Calculations on the (100) surface of Cs3AlO3 [P21/c] (ending in Cs over O, from the bulk band edges) with DFT-r2SCAN yield an ionisation energy of 2.55 eV.